DFT results

An ordered monolayer of the phosphonic acid C2H7O3P (R-PO(OH)2 → RPO3H* + ½ H2, R = ethyl) on clean Ni(111) (Γ = 4.81 molecules nm⁻², 1/cell) was studied in BEEF-vdW on rev-vdW-DF2 geometries (remark: not checked against measurements), where its monolayer formation energy per molecule from the uncoated substrate and the vapor (negative values favorable) equals -1.09 eV and its work function of the bare surface equals 5.28 eV. Within DFT-HSE06, Pd_i diffusion in α-quartz germanium dioxide [P3_121] (path: the lowest for long-range travel along one line, charge 0) (remark: a rival form or path lies close; not checked against measurements) is found to have a migration volume ΔV_m = ∂E_m/∂P of 1.1 Å³, a biaxial strain sensitivity of the activation energy for migration, (001) plane, tension positive of -13 meV/%, a lower limit over orientations of the slope of hopping barrier versus tensile strain, uniaxial loading along [100] of -33 meV/% and a maximum strain derivative of the migration barrier over orientations, uniaxial stress along [100] (tensile strain positive) of 9 meV/%. Within optB88-vdW//rev-vdW-DF2, CH3C(CH3)NCH adsorbed on the (100) facet of NiAl with Al as the terminating layer (remark: the same calculation in rev-vdW-DF2 missed its lab check) is found to have a formation energy referenced to gas-phase CH4, NH3 and H2 of 2.49 eV. a 4-atom Re cluster on bare θ-TaN(0001), ending in Ta (lowest form found, unreacted with the surface) was studied in RPBE (remark: the same calculation in r2SCAN+rVV10 missed its lab check), where its island binding energy per atom with respect to well-separated adatoms (> 0 if bound) equals 0.07 eV, its detachment energy of one atom to an isolated adatom equals 0.36 eV, its E_f/atom, referenced to the bulk metal equals 0.72 eV, its binding energy per atom relative to free atoms (positive = bound) equals 6.32 eV and its fragmentation energy, N → 2 + 2 atoms, both fragments adsorbed equals 0.67 eV.